Relaxed structures from a DFT study of an interstitial O2 molecule in amorphous Ga-Zn oxide (Ga:Zn = 5:1)

They can include metastable forms and reference structures, such as a clean host or a free molecule. Learned potentials proposed many of the starting structures, and made any amorphous part.

A periodic cell (Ga60O104Zn12, net moment 2 μB), relaxed in r2SCAN:
176
Lattice="12.8269 0 0 0 12.8269 0 0 0 12.8269" pbc="T T T"
O 5.378 6.027 0.146
O 2.436 8.679 0.248
Ga 1.524 4.079 0.308
Ga 5.065 12.725 0.252
O 8.061 5.151 0.395
Ga 8.448 9.171 0.524
O 10.286 8.819 0.62
O 6.66 2.752 0.742
Ga 6.285 4.563 0.799
Ga 3.828 9.79 0.793
O 0.001 10.321 0.789
Ga 1.248 11.735 0.796
O 11.234 1.036 0.942
O 12.525 4.845 0.994
O 12.746 7.629 1.109
O 3.758 0.701 1.345
O 2.22 5.55 1.35
Ga 5.778 7.591 1.326
Ga 10.994 10.445 1.268
Ga 0.189 1.774 1.396
Ga 3.561 2.481 1.467
O 6.344 12.448 1.538
Ga 1.175 9.012 1.572
O 2.414 10.735 1.794
O 9.182 10.773 1.777
O 7.441 8.281 1.855
Zn 7.082 1.339 2.03
O 1.807 2.918 1.974
Ga 8.697 4.813 2.073
Ga 0.643 6.255 2.07
O 0.874 0.168 2.165
O 4.594 3.858 2.305
O 4.918 9.513 2.284
Ga 11.386 4.369 2.397
O 10.132 5.913 2.396
Ga 10.409 1.599 2.487
Ga 3.583 5.494 2.536
O 9.669 3.351 2.613
O 6.956 4.955 2.644
O 4.777 6.828 2.677
O 12.096 2.681 2.797
Zn 5.633 11.256 2.882
O 8.777 0.774 3.031
O 1.588 7.778 3.013
O 11.703 10.656 3.086
Ga 8.762 11.75 3.247
Zn 2.794 0.006 3.451
O 12.485 5.538 3.541
Ga 12.628 12.18 3.518
Ga 7.729 8.912 3.589
O 6.772 2.271 3.747
Ga 5.924 3.871 3.725
O 11.316 0.572 3.85
Zn 4.621 8.421 3.829
Zn 1.831 3.374 3.946
Ga 10.633 6.861 3.898
O 7.292 10.746 3.858
O 9.456 8.396 3.993
O 4.298 11.824 4.137
O 2.907 5.086 4.234
O 3.011 1.845 4.306
O 11.908 8.15 4.262
Ga 10.799 9.707 4.465
Ga 0.833 7.732 4.694
O 6.439 8.204 4.665
O 1.162 12.18 4.725
Ga 8.334 1.912 4.75
O 9.637 11.181 4.775
Ga 11.891 1.997 4.939
O 0.323 3.331 5.153
O 10.114 2.537 5.335
O 5.491 4.726 5.33
O 10.537 5.587 5.294
O 3.654 7.704 5.286
Ga 12.386 4.998 5.586
Ga 3.931 5.878 5.561
O 8.22 0.372 5.787
O 1.401 9.157 5.776
Ga 4.835 11.844 5.857
Ga 3.485 1.772 6.048
O 0.726 6.401 5.996
Ga 8.182 11.213 6.028
O 7.625 2.963 6.219
O 11.312 9.923 6.293
O 4.988 0.794 6.39
O 12.058 0.796 6.413
Ga 7.003 8.006 6.388
Ga 0.828 12.727 6.449
O 7.712 6.263 6.49
Ga 3.139 9 6.52
O 8.372 9.252 6.548
Ga 6.908 4.569 6.677
O 6.431 11.249 6.651
Zn 10.247 0.193 6.8
Zn 6.808 1.227 6.938
Ga 9.573 6.002 6.859
O 3.986 10.548 6.868
Ga 0.16 9.771 6.974
O 2.236 0.832 7.086
Ga 10.055 3.136 7.096
O 11.741 4.078 7.238
O 3.217 3.087 7.343
O 4.073 5.955 7.406
Ga 10.027 9.047 7.352
O 10.547 7.339 7.462
O 5.669 8.467 7.583
O 0.845 11.323 7.65
O 9.275 11.552 7.551
Zn 1.12 7.127 7.819
O 9.115 4.51 7.874
O 9.881 1.644 8.147
O 2.821 8.152 8.118
Ga 5.716 10.342 8.146
Ga 4.163 4.332 8.222
O 6.046 4.241 8.312
O 0.051 8.688 8.425
Ga 2.333 1.785 8.704
Ga 4.477 7.526 8.704
O 6.987 0.942 8.798
O 0.999 5.547 8.849
Ga 12.629 4.142 8.855
O 7.898 7.568 9.041
O 10.12 9.568 9.175
Ga 8.819 10.926 9.202
O 7.191 10.165 9.332
O 4.763 11.525 9.298
Ga 8.68 1.1 9.419
O 0.931 2.801 9.501
O 9.002 7.326 9.478
Ga 1.181 11.479 9.491
O 1.452 0.418 9.748
Zn 5.384 0.464 9.725
O 3.881 1.743 9.774
Ga 11.826 9.287 9.799
Zn 9.488 4.075 9.854
O 3.478 4.414 9.945
Ga 6.455 4.928 10.01
O 5.393 6.442 10.007
O 12.285 11.073 10.076
O 11.355 4.243 10.153
O 4.84 8.893 10.192
Ga 2.017 5.494 10.361
O 2.191 10.265 10.407
O 9.033 12.332 10.358
O 8.147 5.271 10.497
Ga 3.996 10.51 10.596
O 8.661 2.432 10.713
Ga 0.474 1.551 10.927
O 2.845 7.046 10.871
O 11.451 1.059 10.966
Ga 4.167 3.039 11.033
Zn 6.769 9.206 10.994
O 5.952 3.558 11.158
O 12.493 8.353 11.199
Zn 1.631 8.563 11.31
Ga 11.83 12.129 11.51
O 0.834 4.996 11.638
Ga 4.581 7.182 11.555
O 5.827 0.816 11.658
Ga 7.178 2.122 11.895
Ga 8.721 6.264 11.936
Ga 11.718 4.693 11.971
O 10.597 6.276 12.003
O 7.955 7.918 11.982
Ga 8.747 11.982 12.242
O 0.683 12.605 12.152
Ga 10.274 1.833 12.266
O 7.693 10.507 12.283
O 4.252 11.174 12.361
O 0.613 2.471 12.538
O 10.524 11.406 12.495
O 3.322 3.326 12.625
Ga 11.502 7.735 12.627
O 10.472 3.556 12.69
O 5.141 8.548 12.699
O 8.622 0.925 12.767

A periodic cell (Ga60O104Zn12, net moment 2 μB), relaxed in HSE06:
176
Lattice="12.8269 0 0 0 12.8269 0 0 0 12.8269" pbc="T T T"
O 5.399 6.023 0.131
O 2.433 8.691 0.24
Ga 5.072 12.725 0.233
Ga 1.51 4.078 0.314
O 8.079 5.158 0.397
Ga 8.455 9.181 0.529
O 10.293 8.83 0.595
O 6.674 2.758 0.724
Ga 6.311 4.566 0.78
Ga 3.829 9.789 0.788
O 12.823 10.325 0.813
Ga 1.247 11.736 0.824
O 11.247 1.045 0.97
O 12.514 4.841 0.992
O 12.755 7.629 1.089
O 3.765 0.722 1.28
Ga 5.786 7.581 1.308
Ga 10.99 10.442 1.273
Ga 0.2 1.777 1.422
Ga 3.556 2.485 1.443
O 2.207 5.539 1.363
O 6.328 12.461 1.541
Ga 1.18 9.013 1.564
O 7.435 8.288 1.848
O 2.41 10.72 1.791
O 9.185 10.734 1.803
Zn 7.079 1.345 2.027
O 1.812 2.913 1.981
Ga 8.704 4.816 2.074
Ga 0.635 6.262 2.065
O 0.871 0.164 2.191
O 4.586 3.847 2.309
O 4.913 9.52 2.275
Ga 11.395 4.378 2.41
O 10.13 5.911 2.415
Ga 10.412 1.608 2.504
Ga 3.584 5.482 2.529
O 9.686 3.36 2.597
O 6.959 4.946 2.624
O 4.773 6.822 2.648
O 12.101 2.689 2.809
Zn 5.62 11.261 2.88
O 8.781 0.771 3.024
O 1.567 7.785 3.01
O 11.687 10.674 3.092
Ga 8.753 11.75 3.241
O 12.487 5.55 3.535
Ga 12.61 12.188 3.532
Zn 2.755 12.82 3.543
Ga 7.731 8.922 3.576
O 6.787 2.287 3.738
Ga 5.926 3.876 3.71
Zn 4.642 8.405 3.812
O 7.285 10.748 3.848
O 11.317 0.591 3.864
Ga 10.626 6.867 3.906
Zn 1.838 3.376 3.957
O 9.451 8.398 3.994
O 2.921 5.086 4.231
O 4.291 11.821 4.15
O 11.898 8.156 4.252
O 2.98 1.832 4.351
Ga 10.787 9.712 4.457
Ga 0.816 7.739 4.687
O 6.455 8.2 4.655
Ga 8.324 1.917 4.76
O 9.623 11.178 4.768
O 1.128 12.176 4.756
Ga 11.881 2.016 4.95
O 0.31 3.348 5.148
O 10.101 2.547 5.341
O 5.5 4.737 5.31
O 10.544 5.593 5.297
O 3.673 7.705 5.28
Ga 3.943 5.882 5.548
Ga 12.383 5.008 5.591
O 8.211 0.373 5.778
O 1.403 9.148 5.78
Ga 4.833 11.825 5.866
O 0.715 6.411 5.988
Ga 8.18 11.211 6.023
Ga 3.473 1.757 6.083
O 7.593 2.961 6.213
O 11.315 9.918 6.278
O 4.97 0.772 6.395
O 12.045 0.815 6.418
Ga 7.013 8.004 6.375
O 7.709 6.257 6.488
Ga 3.14 8.986 6.516
O 8.375 9.251 6.543
Ga 0.804 12.743 6.475
O 6.431 11.232 6.644
Ga 6.897 4.569 6.671
Zn 10.228 0.206 6.796
Zn 6.791 1.223 6.928
Ga 9.568 5.996 6.855
O 3.993 10.525 6.867
Ga 0.161 9.778 6.965
O 2.213 0.837 7.117
Ga 10.076 3.138 7.107
O 11.753 4.072 7.242
Ga 10.033 9.044 7.334
O 3.229 3.07 7.371
O 4.08 5.947 7.388
O 10.527 7.337 7.455
O 9.27 11.554 7.536
O 5.698 8.458 7.59
O 0.818 11.331 7.66
Zn 1.118 7.121 7.817
O 9.122 4.505 7.863
O 9.87 1.647 8.145
O 2.836 8.13 8.108
Ga 5.737 10.332 8.149
Ga 4.16 4.34 8.222
O 6.04 4.252 8.309
O 0.051 8.691 8.408
Ga 2.328 1.786 8.733
Ga 4.494 7.525 8.694
O 6.978 0.909 8.778
Ga 12.628 4.144 8.865
O 0.995 5.548 8.859
O 7.995 7.545 9.053
O 10.141 9.585 9.146
Ga 8.827 10.924 9.181
O 7.21 10.149 9.33
O 4.783 11.507 9.299
Ga 8.66 1.101 9.406
O 0.916 2.792 9.512
Ga 1.179 11.482 9.497
O 9.059 7.358 9.554
Zn 5.379 0.462 9.727
O 1.447 0.416 9.771
O 3.867 1.738 9.808
Ga 11.834 9.287 9.784
Zn 9.475 4.074 9.865
O 3.464 4.417 9.936
Ga 6.452 4.925 10.01
O 5.384 6.435 9.998
O 11.346 4.267 10.143
O 12.296 11.063 10.098
O 4.844 8.885 10.192
O 9.037 12.33 10.333
Ga 2.009 5.495 10.37
O 2.201 10.265 10.387
O 8.137 5.287 10.498
Ga 4.001 10.502 10.59
O 8.607 2.442 10.669
Ga 0.474 1.547 10.945
O 2.84 7.035 10.89
O 11.463 1.043 10.989
Ga 4.154 3.059 11.033
Zn 6.774 9.221 11.006
O 5.936 3.564 11.156
O 12.49 8.353 11.184
Zn 1.633 8.568 11.304
Ga 4.579 7.181 11.544
Ga 11.849 12.116 11.53
O 5.864 0.795 11.648
O 0.825 4.981 11.638
Ga 7.181 2.122 11.881
Ga 8.722 6.272 11.937
Ga 11.708 4.697 11.964
O 10.596 6.28 12.01
O 7.955 7.923 11.995
Ga 8.758 11.991 12.204
O 0.693 12.594 12.174
Ga 10.306 1.812 12.295
O 7.712 10.518 12.285
O 4.267 11.162 12.352
O 10.526 11.431 12.518
O 0.619 2.458 12.557
O 3.307 3.35 12.62
O 10.465 3.546 12.646
Ga 11.507 7.74 12.616
O 8.646 0.929 12.732
O 5.131 8.536 12.697

A periodic cell (Ga60O104Zn12, charge -1, net moment 1 μB), relaxed in r2SCAN:
176
Lattice="12.8269 0 0 0 12.8269 0 0 0 12.8269" pbc="T T T"
O 5.038 8.54 0.021
O 8.165 5.085 0.102
O 5.379 6.03 0.075
Ga 1.525 4.069 0.316
Ga 5.116 12.756 0.269
Ga 6.388 4.544 0.419
O 2.391 8.895 0.354
Ga 8.454 9.153 0.615
O 6.741 2.742 0.692
O 10.293 8.774 0.813
Ga 3.872 9.867 0.928
O 0.052 10.348 0.925
Ga 1.328 11.746 0.86
O 11.279 0.994 0.972
O 12.522 4.777 1.022
O 12.698 7.549 1.079
O 3.831 0.772 1.329
Ga 5.854 7.474 1.295
Ga 10.988 10.44 1.333
Ga 0.214 1.779 1.435
O 2.195 5.564 1.352
Ga 3.578 2.524 1.487
Ga 1.046 8.896 1.581
O 6.381 12.485 1.577
Ga 8.724 4.805 1.833
O 9.174 10.821 1.801
O 7.421 8.291 1.934
O 2.65 11.071 1.882
O 1.806 2.928 1.986
Zn 7.075 1.385 2.058
Ga 0.593 6.198 2.081
O 0.853 0.183 2.206
O 4.546 3.881 2.345
Ga 11.355 4.352 2.421
O 6.971 5.058 2.355
O 10.106 5.896 2.391
O 4.942 9.619 2.413
Ga 10.416 1.592 2.487
O 9.66 3.357 2.522
Ga 3.567 5.51 2.53
O 4.772 6.839 2.668
O 12.078 2.665 2.832
O 8.789 0.801 3.007
O 1.535 7.755 3.03
Zn 5.667 11.337 2.969
O 11.677 10.655 3.124
Ga 8.76 11.787 3.283
Zn 2.839 12.69 3.339
Ga 12.631 12.165 3.542
Ga 6.003 4.048 3.559
O 12.447 5.507 3.566
O 6.847 2.455 3.666
Ga 7.692 8.914 3.652
Zn 4.639 8.431 3.837
O 11.315 0.55 3.87
Ga 10.571 6.846 3.901
O 7.315 10.744 3.923
Zn 1.856 3.358 3.975
O 9.418 8.388 4.052
O 2.883 5.108 4.239
O 11.869 8.126 4.219
O 4.354 11.893 4.233
O 2.946 1.77 4.31
Ga 10.762 9.704 4.465
Ga 8.297 1.928 4.738
Ga 0.776 7.724 4.715
O 6.433 8.159 4.724
O 1.168 12.059 4.735
O 9.647 11.223 4.811
Ga 11.894 1.978 4.931
O 0.317 3.32 5.161
O 5.561 4.824 5.221
O 10.104 2.489 5.34
O 3.653 7.722 5.29
O 10.517 5.622 5.352
O 7.825 0.336 5.518
Ga 3.965 5.898 5.518
Ga 12.366 4.983 5.598
O 1.363 9.119 5.825
Ga 3.449 1.732 6.036
O 0.68 6.398 6.018
Ga 8.118 11.305 5.975
Ga 4.805 11.833 5.965
O 7.594 2.948 6.218
O 11.307 9.844 6.256
O 12.146 0.778 6.42
Ga 7.03 8.009 6.434
Ga 0.894 12.651 6.434
O 4.914 0.775 6.532
Ga 3.11 8.988 6.543
Ga 6.872 4.555 6.645
O 7.695 6.256 6.61
O 8.377 9.279 6.57
O 6.397 11.176 6.692
Zn 6.759 1.229 6.91
Ga 9.55 5.947 6.949
O 3.922 10.536 6.945
Zn 10.525 0.059 7.021
Ga 0.116 9.734 7.031
O 2.243 0.786 7.121
Ga 10.107 3.078 7.103
O 3.17 3.071 7.331
O 11.765 4.054 7.256
Ga 10.026 8.939 7.311
O 4.103 5.926 7.363
O 9.068 11.857 7.524
O 5.696 8.448 7.633
O 10.446 7.258 7.701
O 0.799 11.297 7.69
Zn 1.093 7.108 7.845
O 9.122 4.407 7.864
O 2.83 8.102 8.139
O 9.98 1.607 8.182
Ga 4.119 4.313 8.21
Ga 5.779 10.294 8.212
O 6.005 4.199 8.287
O 0.027 8.637 8.467
Ga 2.353 1.771 8.717
Ga 4.487 7.474 8.67
O 6.981 0.974 8.767
O 10.352 9.912 8.824
Ga 12.644 4.125 8.886
O 1.021 5.527 8.875
Ga 8.861 10.94 9.102
O 7.315 10.029 9.302
Ga 8.68 1.079 9.369
O 4.889 11.501 9.362
O 0.926 2.753 9.51
Ga 1.24 11.442 9.518
Zn 5.396 0.495 9.709
O 1.54 0.384 9.79
O 3.924 1.805 9.782
Zn 9.472 4.088 9.853
O 3.462 4.447 9.941
Ga 6.474 4.962 9.932
Ga 11.78 9.249 9.859
O 5.379 6.449 9.974
O 11.347 4.258 10.155
O 8.17 5.471 10.215
O 12.388 11.004 10.169
O 9.401 7.821 10.267
O 4.925 8.888 10.278
O 9.029 12.31 10.327
Ga 2.019 5.547 10.407
O 2.309 10.265 10.403
O 8.612 2.453 10.631
Ga 4.098 10.518 10.675
O 11.518 0.982 10.979
Ga 0.533 1.505 10.955
Ga 4.191 3.111 11.043
O 2.856 7.073 10.963
O 10.2 8.606 10.979
Zn 6.887 9.175 10.994
O 5.974 3.706 11.239
O 12.634 8.356 11.252
Zn 1.701 8.628 11.368
Ga 4.623 7.264 11.545
O 5.875 0.823 11.644
O 0.831 4.971 11.647
Ga 11.922 12.067 11.569
Ga 8.768 6.393 11.711
Ga 7.281 2.038 11.895
Ga 11.716 4.681 11.985
O 10.612 6.214 12.112
O 7.725 7.843 12.202
Ga 8.818 11.93 12.202
O 0.758 12.576 12.197
Ga 10.378 1.758 12.283
O 7.763 10.466 12.294
O 4.343 11.19 12.408
O 10.583 11.349 12.515
O 0.643 2.438 12.556
O 3.332 3.361 12.631
Ga 11.447 7.775 12.566
O 8.709 0.883 12.701
O 10.507 3.483 12.658

A periodic cell (Ga60O104Zn12, charge -1, net moment 1 μB), relaxed in HSE06:
176
Lattice="12.8269 0 0 0 12.8269 0 0 0 12.8269" pbc="T T T"
O 5.021 8.534 0.021
O 8.176 5.099 0.112
O 5.4 6.039 0.067
Ga 1.51 4.067 0.322
Ga 5.124 12.757 0.256
Ga 6.405 4.548 0.396
O 2.383 8.928 0.361
Ga 8.46 9.16 0.611
O 6.76 2.748 0.68
O 10.302 8.785 0.782
Ga 3.874 9.88 0.927
Ga 1.331 11.749 0.882
O 11.288 1.004 0.998
O 12.51 4.77 1.02
O 0.058 10.351 0.964
O 12.703 7.541 1.066
O 3.842 0.799 1.269
Ga 5.847 7.479 1.289
Ga 10.987 10.437 1.337
O 2.181 5.553 1.37
Ga 0.22 1.783 1.459
Ga 3.571 2.533 1.467
Ga 1.04 8.884 1.577
O 6.368 12.498 1.582
Ga 8.72 4.809 1.841
O 9.178 10.794 1.814
O 7.414 8.299 1.922
O 2.673 11.102 1.883
O 1.807 2.924 1.993
Zn 7.073 1.393 2.062
Ga 0.582 6.196 2.081
O 0.841 0.179 2.222
O 6.969 5.046 2.347
O 4.536 3.871 2.357
Ga 11.355 4.357 2.428
O 10.097 5.891 2.411
O 4.937 9.616 2.408
Ga 10.417 1.599 2.505
O 9.671 3.361 2.5
Ga 3.563 5.5 2.532
O 4.767 6.829 2.654
O 12.076 2.672 2.843
O 8.793 0.796 3.005
O 1.512 7.758 3.03
Zn 5.661 11.334 2.966
O 11.659 10.668 3.132
Ga 8.756 11.784 3.275
Zn 2.811 12.658 3.394
Ga 6.002 4.048 3.552
O 12.441 5.515 3.561
Ga 7.696 8.918 3.638
Ga 12.615 12.169 3.552
O 6.864 2.469 3.666
Zn 4.661 8.414 3.832
O 11.318 0.565 3.883
Ga 10.566 6.846 3.908
O 7.314 10.743 3.911
Zn 1.864 3.351 3.987
O 9.416 8.388 4.046
O 2.893 5.105 4.243
O 11.858 8.128 4.219
O 4.356 11.883 4.244
O 2.923 1.752 4.344
Ga 10.751 9.706 4.463
Ga 0.759 7.727 4.714
O 6.451 8.157 4.718
Ga 8.29 1.93 4.751
O 9.634 11.217 4.804
O 1.146 12.055 4.751
Ga 11.889 1.989 4.944
O 0.305 3.332 5.156
O 5.568 4.83 5.211
O 10.095 2.493 5.35
O 3.667 7.721 5.291
O 10.519 5.62 5.353
O 7.821 0.336 5.514
Ga 3.973 5.9 5.511
Ga 12.361 4.987 5.602
O 1.363 9.107 5.832
O 0.67 6.4 6.012
Ga 8.118 11.307 5.97
Ga 4.807 11.816 5.97
Ga 3.439 1.718 6.061
O 7.574 2.95 6.22
O 11.311 9.847 6.249
O 12.146 0.788 6.423
Ga 7.039 8.01 6.428
Ga 0.887 12.66 6.448
O 4.9 0.756 6.53
Ga 3.111 8.976 6.541
Ga 6.863 4.558 6.643
O 7.693 6.253 6.605
O 8.383 9.276 6.568
O 6.4 11.163 6.684
Zn 6.742 1.227 6.9
Ga 9.545 5.949 6.943
O 3.928 10.518 6.939
Zn 10.522 0.079 7.033
Ga 0.117 9.739 7.026
O 2.229 0.79 7.147
Ga 10.116 3.086 7.111
O 11.774 4.045 7.259
Ga 10.031 8.947 7.305
O 3.185 3.055 7.354
O 4.106 5.92 7.352
O 9.076 11.849 7.509
O 5.713 8.445 7.636
O 10.445 7.265 7.666
O 0.793 11.299 7.692
Zn 1.089 7.102 7.843
O 9.13 4.413 7.859
O 2.841 8.085 8.132
O 9.966 1.616 8.185
Ga 4.116 4.321 8.212
Ga 5.794 10.292 8.212
O 6 4.213 8.289
O 0.024 8.639 8.455
O 6.975 0.932 8.747
Ga 2.354 1.774 8.741
Ga 4.5 7.473 8.659
O 10.354 9.914 8.82
Ga 12.646 4.123 8.892
O 1.014 5.53 8.888
Ga 8.865 10.944 9.085
O 7.327 10.032 9.297
Ga 8.66 1.083 9.359
O 4.899 11.489 9.361
O 0.918 2.746 9.519
Ga 1.243 11.445 9.518
Zn 5.395 0.493 9.718
O 1.54 0.382 9.807
O 3.916 1.806 9.815
Ga 11.788 9.25 9.849
Zn 9.464 4.086 9.86
O 3.446 4.452 9.934
Ga 6.467 4.965 9.936
O 5.363 6.445 9.969
O 11.343 4.278 10.143
O 8.158 5.467 10.231
O 9.424 7.796 10.24
O 12.395 11.002 10.168
O 4.932 8.884 10.281
O 9.037 12.312 10.305
Ga 2.01 5.551 10.417
O 2.318 10.269 10.39
O 8.551 2.465 10.59
Ga 4.105 10.512 10.671
O 10.209 8.566 10.934
O 11.536 0.968 10.996
Ga 0.539 1.5 10.97
Ga 4.178 3.135 11.047
O 2.848 7.067 10.988
Zn 6.896 9.188 10.993
O 5.95 3.731 11.25
O 12.635 8.376 11.255
Zn 1.706 8.639 11.371
Ga 4.619 7.264 11.543
O 5.912 0.803 11.64
O 0.822 4.961 11.65
Ga 11.943 12.055 11.575
Ga 8.767 6.396 11.714
Ga 7.299 2.024 11.899
Ga 11.708 4.683 11.974
O 10.613 6.218 12.109
O 7.749 7.859 12.19
Ga 8.838 11.932 12.17
O 0.769 12.558 12.21
Ga 10.415 1.74 12.308
O 7.782 10.477 12.291
O 4.359 11.185 12.4
O 10.596 11.368 12.529
O 0.646 2.425 12.573
O 3.315 3.388 12.629
O 10.498 3.474 12.608
Ga 11.454 7.774 12.555
O 8.738 0.882 12.67

A periodic cell (Ga60O104Zn12, charge -2), relaxed in r2SCAN:
176
Lattice="12.8269 0 0 0 12.8269 0 0 0 12.8269" pbc="T T T"
O 8.296 5.279 0.121
O 5.474 6.03 0.064
Ga 1.585 4.034 0.345
O 2.439 8.719 0.29
Ga 5.058 12.743 0.309
Ga 6.569 4.597 0.426
O 10.314 8.87 0.503
Ga 8.46 9.18 0.507
O 6.835 2.781 0.697
O 0.002 10.345 0.805
Ga 3.867 9.764 0.87
Ga 1.268 11.752 0.881
O 11.338 1.123 1.131
O 12.484 4.737 1.112
O 12.809 7.647 1.157
O 2.339 5.557 1.275
Ga 5.885 7.442 1.3
Ga 10.994 10.442 1.291
O 3.757 0.725 1.398
Ga 0.25 1.887 1.593
Ga 3.616 2.51 1.573
O 6.368 12.54 1.577
Ga 1.21 9.048 1.65
O 7.466 8.285 1.833
O 9.197 10.704 1.842
Ga 8.903 5.025 1.862
O 2.402 10.73 1.867
O 1.839 2.97 2.034
Ga 0.756 6.235 1.989
Zn 7.145 1.417 2.05
O 0.908 0.199 2.249
O 7.082 5.106 2.345
O 4.627 3.866 2.373
O 4.923 9.642 2.378
O 9.787 3.504 2.493
Ga 3.633 5.489 2.55
Ga 10.454 1.75 2.628
O 10.204 6.086 2.619
O 4.818 6.842 2.671
Ga 11.463 4.573 2.928
Zn 5.633 11.369 2.947
O 8.846 0.822 2.979
O 1.66 7.822 3.047
O 12.147 2.747 3.069
O 11.74 10.629 3.1
Ga 8.775 11.801 3.248
Zn 2.743 0.091 3.488
O 6.933 2.5 3.643
Ga 6.111 4.103 3.566
O 0.302 5.41 3.556
Ga 7.706 8.953 3.564
Ga 12.632 12.162 3.575
Zn 4.612 8.453 3.807
O 11.352 0.565 3.92
O 7.293 10.772 3.85
Zn 1.723 3.609 3.999
O 9.4 8.463 4.042
O 4.254 11.933 4.135
O 2.851 1.924 4.334
O 3.041 5.135 4.286
O 11.862 8.037 4.287
Ga 10.423 6.854 4.413
Ga 10.785 9.698 4.434
Ga 0.768 7.521 4.652
O 6.455 8.188 4.653
Ga 8.283 1.899 4.785
O 9.641 11.231 4.774
O 1.169 12.091 4.776
O 10.913 5.065 4.854
Ga 11.944 1.961 5.04
O 5.712 4.864 5.245
O 3.774 7.739 5.338
O 7.717 0.283 5.416
O 10.092 2.371 5.438
O 0.422 3.222 5.428
Ga 4.124 5.923 5.551
Ga 12.461 4.86 5.842
O 1.335 8.977 5.807
Ga 8.072 11.296 5.924
Ga 4.686 11.855 5.879
Ga 3.321 1.81 6.065
O 0.724 6.315 6.101
O 7.502 2.84 6.243
O 11.254 9.869 6.247
O 4.789 0.793 6.437
O 10.159 7.164 6.422
Ga 6.91 8.124 6.412
O 12.148 0.728 6.504
Ga 3.078 8.982 6.531
Ga 0.87 12.57 6.514
O 8.281 9.379 6.599
O 6.292 11.207 6.6
Zn 6.632 1.15 6.839
Ga 6.977 4.518 6.756
O 7.385 6.401 6.933
O 3.775 10.605 6.869
Zn 10.461 0.149 7.01
Ga 0.066 9.597 6.976
Ga 10.026 3.18 7.13
O 2.179 0.793 7.158
Ga 9.957 8.87 7.229
O 3.143 3.067 7.436
O 11.682 4.083 7.429
O 4.125 5.926 7.41
O 9.013 11.922 7.469
Ga 9.134 6.235 7.639
O 5.566 8.578 7.605
O 8.867 4.468 7.659
O 0.781 11.144 7.685
Zn 1.175 7.045 7.869
O 9.9 1.689 8.201
O 2.817 8.117 8.154
Ga 5.693 10.402 8.164
Ga 4.144 4.312 8.26
O 12.629 8.405 8.329
O 6.013 4.129 8.354
O 6.868 0.76 8.677
Ga 4.496 7.493 8.69
Ga 2.311 1.727 8.779
O 10.308 9.881 8.792
O 1.068 5.461 8.915
O 9.19 7.63 8.862
Ga 12.651 4.095 9.014
Ga 8.829 10.941 9.002
Ga 8.55 1.051 9.262
O 7.225 10.162 9.254
O 4.747 11.503 9.357
Ga 1.158 11.331 9.514
O 0.923 2.712 9.63
Zn 5.325 0.475 9.74
O 1.442 0.293 9.76
Ga 11.601 8.941 9.786
O 3.856 1.756 9.876
O 3.512 4.432 10.002
Ga 6.553 4.936 9.955
O 5.479 6.465 9.966
O 10.154 7.469 9.97
O 8.304 5.353 10.221
O 12.334 10.788 10.18
O 9.025 12.309 10.242
O 11.387 4.393 10.253
O 4.911 8.884 10.29
Ga 2.058 5.508 10.449
O 2.252 10.193 10.423
O 8.298 2.413 10.476
Zn 9.572 3.842 10.507
Ga 4.032 10.484 10.684
O 2.908 7.059 10.901
Zn 6.884 9.214 10.89
O 11.533 0.901 11.03
Ga 0.547 1.419 11.048
Ga 4.227 3.09 11.095
O 12.553 8.245 11.205
O 5.987 3.737 11.289
Zn 1.642 8.552 11.363
Ga 8.961 6.49 11.544
Ga 4.67 7.245 11.533
Ga 11.939 11.936 11.514
O 5.794 0.83 11.686
O 0.886 4.983 11.726
Ga 7.233 2.004 11.912
O 7.946 7.958 11.926
Ga 11.766 4.652 12.136
Ga 8.796 11.955 12.086
O 10.686 6.214 12.247
O 0.761 12.543 12.178
O 7.711 10.529 12.266
Ga 10.463 1.621 12.405
O 10.351 3.407 12.352
O 4.264 11.181 12.434
O 0.613 2.429 12.629
O 10.553 11.511 12.573
O 8.717 0.884 12.654
O 3.353 3.269 12.681
Ga 11.582 7.727 12.677
O 5.13 8.526 12.825
